DFT results

When NaClO3 (sodium chlorate) (No. 198) is calculated with DD-r²SCANH, the offset of the lowest direct gap above the band gap computed with DD-r²SCANH is 0.00 eV.

When Si9Sb (No. 160) is calculated with DFT-HSE06, the calculated bandgap energy is 0.9 eV.

We ran r²SCAN linear response, mean field on Na3CuFeO4 (No. 20) (transition: Curie) and found that its Curie temperature TC in the mean-field approximation (linear-response method) is 467 K.

When FeBe3 (No. 194) is calculated with DFT-PBE, the modulus of rigidity (G) is 71 GPa and the Young's modulus E is 183 GPa.

When Mg3(BO3)I3 (P21) is calculated with DFT-PBE, the mass per unit volume is 2.88 g cm⁻³, the decomposition energy (negative if stable) is 25 meV per atom and the cohesive energy is 4.31 eV atom⁻¹.

We ran DFT-PBE on Mg3Zr2Sb3 (P63/mcm) and found that its calculated bandgap energy is 0.0 eV.

When ScHf2Ta2N4 (No. 166) is calculated with DFT-r2SCAN, the mass per unit volume is 12.47 g cm⁻³, the cohesive energy is 7.40 eV atom⁻¹ and the density of states at the Fermi level is 0.42 per eV per atom.

When WMn2B2 (No. 136) is calculated with DFT-r2SCAN, the cell volume per atom is 10 A^3/atom.

We ran r²SCAN+U+rVV10 on WSiI2Cl5 (No. 11) and found that its magnetization M is 0.0 μ_B/atom.

We ran a study of an altermagnet's splitting in HSE06 (with r²SCAN+rVV10's k-mesh correction) on CoMnO(PO4) (No. 15) (remark: from a coarse k-mesh) and found that its mean altermagnetic spin-splitting energy calculated with the HSE06 hybrid functional is 0.061 eV.

When Th6Ni5Bi5Sb3 (No. 160) is calculated with DFT-r2SCAN, the mass per unit volume is 9.35 g cm⁻³, the decomposition energy (negative if stable) is 285 meV per atom, the cohesive energy is 4.66 eV atom⁻¹ and the density of states at the Fermi level is 0.30 per eV per atom.

We ran DFT-r2SCAN on LiCuF4 (Cmc21) and found that its enthalpy of formation is -2.1 eV atom⁻¹.

We ran DFT-HSE06 on Li2Hf3O7 (No. 4) and found that its cell volume per atom is 12 A^3/atom.

When BaTi2As2O (No. 123) is calculated with PBEsol+DMFT at 600 K with a fixed double counting, paramagnetic, the paramagnetic DMFT band gap is 0.0 eV, the DMFT mass enhancement 1/Z is 1.3, the DMFT electronic specific heat coefficient per formula unit is 10.3 mJ/(mol K²), the maximum DMFT instantaneous local moment √⟨m_z²⟩ is 1.51 μB and the largest screened local moment along one axis from paramagnetic DMFT is 0.3 μB.

When Na3Mn2S4 (C2) is calculated with DFT-r2SCAN, the magnetization M is 0.0 μ_B/atom.

When KLaTe2 (No. 166) is calculated with DFT-r2SCAN, the enthalpy of formation is -1.8 eV atom⁻¹.

When Mg(BrO3)2 (magnesium bromate) (No. 14) is calculated with DFT-HSE06, the calculated Eg^dir is 6.23 eV.

We ran DFT-HSE06 on IrHS2 (No. 58) and found that its calculated bandgap energy is 1.4 eV.

When EuScO3 (No. 161) is calculated with the free ion's multiplets, the effective magnetic moment of the free f ion at 300 K is 3.1 μB.

We ran DFT-PBE on Be11Si2B6 (No. 21) and found that its calculated bandgap energy is 0.0 eV.

When cubic perovskite BZO is calculated with r²SCAN+rVV10, the mass per unit volume is 6.23 g cm⁻³, the decomposition energy (negative if stable) is -54 meV per atom and the cohesive energy is 7.02 eV atom⁻¹. Experiment gives it a density of 6.26 g/cm³ (cubic, theoretical density).

We ran r²SCAN+rVV10 on RbVF3 (Pm-3m) and found that its mass per unit volume is 4.47 g cm⁻³, its decomposition energy (negative if stable) is -28 meV per atom and its cohesive energy is 4.82 eV atom⁻¹.

When BaSc(BO3)(CO3) (No. 161) is calculated with DFT-PBE, the mass per unit volume is 3.75 g cm⁻³, the decomposition energy (negative if stable) is 13 meV per atom and the cohesive energy is 6.52 eV atom⁻¹.

We ran DFT-PBE on LiLuSe2 (R-3m) and found that its enthalpy of formation is -1.7 eV atom⁻¹.

We ran DFT-HSE06 on Li4TeO5 (No. 2) and found that its magnetization M is 0.0 μ_B/atom.

When W2Ni3B (No. 194) is calculated with DFT-r2SCAN, the largest local moment is 0.40 μB, the net magnetization is 0.26 T, the abs((N_↑ − N_↓)/(N_↑ + N_↓)) at EF is 11 % and the energetic preference for ferromagnetism over the lowest-lying alternative ordering is 5 meV per magnetic atom.

When LiBaBi (No. 62) is calculated with DFT-PBE, the mass per unit volume is 5.98 g cm⁻³, the decomposition energy (negative if stable) is -86 meV per atom and the cohesive energy is 2.87 eV atom⁻¹.

When LiTlO2 (No. 26) is calculated with PBEsol, harmonic, the lowest Γ-point optical phonon frequency (PBEsol, negative if imaginary) is 35 cm-1, the PBEsol wavenumber of the highest mode at q = 0 with no LO-TO correction is 490 cm-1, the lowest phonon frequency at cell-doubling q-points (PBEsol, negative if imaginary) is 22 cm-1, the largest imaginary phonon frequency from PBEsol (shown as negative, 0 if none) is 0 cm-1, the maximum phonon frequency (PBEsol) is 559 cm-1 and the mean vibrational frequency calculated with the PBEsol functional is 308 cm-1.

When K4BeP2 (No. 166) (gap: HSE06, wavelength: 589, thickness: 500) is calculated with an independent-particle absorption spectrum (r²SCAN, shifted to HSE06's gap), the calculated optical absorption edge minus bandgap is 0.76 eV, the 589 nm refractive index is 2.37 and the birefringence at 589 nm is 0.497.

When Li4AuCl5 (No. 2) is calculated with r²SCANh, the cell volume per atom is 19 A^3/atom.

When W2CoB (No. 63) is calculated with DFT-r2SCAN, the cell volume per atom is 12 A^3/atom.

When CeNiAl (No. 189) (compare: mixture) is calculated with DFT-PBEsol, the V0 (PBEsol) is 17.80 A^3/atom and the PBEsol formation energy is -0.525 eV atom⁻¹.